{"formula": "SiH2Cl2 adsorbed on the clean β-Ga2O3(010) surface", "case": "coverage 0.73 per nm², intact", "xc": "RPBE-D3//r²SCAN+rVV10", "remark": "not checked against measurements; the surface is metastable, as it has a lower form; at best metastable, as a reacted form is lower in r2SCAN+rVV10", "adsorption energy, defined as E(adsorbate/surface) − E(surface) − E(free adsorbate) [eV]": -1.48}
{"formula": "CoCp2 adsorbed on bare Ge(100), with buckled dimers (p(2×2))", "case": "coverage 0.78 per nm², intact", "xc": "rev-vdW-DF2//r²SCAN+rVV10", "remark": "the same calculation in r2SCAN+rVV10 missed its lab check; partly dissociated, with a bond stretched by over 18%; a dense layer's value rather than a lone molecule's", "adsorption energy, defined as E(adsorbate/surface) − E(surface) − E(free adsorbate) [eV]": -1.25}
{"formula": "SF4 adsorbed on bare Si(100), with buckled dimers (p(2×2))", "case": "coverage 0.85 per nm², intact", "xc": "r²SCAN+rVV10", "remark": "this method missed its lab check; at best metastable, as a reacted form is lower in r2SCAN+rVV10", "adsorption energy, defined as E(adsorbate/surface) − E(surface) − E(free adsorbate) [eV]": -0.82}
{"formula": "AlCl3 on hydroxylated wurtzite-phase ZnO(0001) carrying 5.6 μ-OH groups per nm²", "case": "coverage 0.92 per nm², intact", "xc": "ωB97M-V//r²SCAN+rVV10", "remark": "not checked against measurements; partly dissociated, with a bond stretched by over 18%; the slab has an unscreened polarization field; counts from the monomer, though the vapour can be largely dimers; at best metastable, as a reacted form is lower in r2SCAN+rVV10; a bond of the surface opens", "adsorption energy, defined as E(adsorbate/surface) − E(surface) − E(free adsorbate) [eV]": -3.96}
{"formula": "P(OEt)3 adsorbed on hydroxylated α-Al2O3(0001), with 15.3 bridging OH per nm²", "case": "coverage 0.73 per nm², intact", "xc": "RPBE-D3//r²SCAN+rVV10", "remark": "not checked against measurements", "adsorption energy, defined as E(adsorbate/surface) − E(surface) − E(free adsorbate) [eV]": -1.01}
{"formula": "HfCp2Cl2 adsorbed on amorphous SiO2 with 4.1 F per nm²", "case": "coverage 0.69 per nm², intact", "xc": "r²SCAN+rVV10", "remark": "not checked against measurements; one small patch, and a learned potential made the glass; the surface is metastable, as it has a lower form", "adsorption energy, defined as E(adsorbate/surface) − E(surface) − E(free adsorbate) [eV]": -0.75}
{"formula": "SiCl4 on fluorinated monoclinic ZrO2(-111) with 18.0 F/nm²", "case": "coverage 0.75 per nm², intact", "xc": "RPBE-D3//r²SCAN+rVV10", "remark": "not checked against measurements; the surface is metastable, as it has a lower form", "adsorption energy, defined as E(adsorbate/surface) − E(surface) − E(free adsorbate) [eV]": -0.37}
{"formula": "GeCl4 adsorbed on a β-Si3N4(0001) surface terminated with 6.0 NH2 nm⁻² and 6.0 NH nm⁻²", "case": "coverage 0.67 per nm², intact", "xc": "rev-vdW-DF2//r²SCAN+rVV10", "remark": "not checked against measurements; a bond of the surface opens", "adsorption energy, defined as E(adsorbate/surface) − E(surface) − E(free adsorbate) [eV]": -0.45}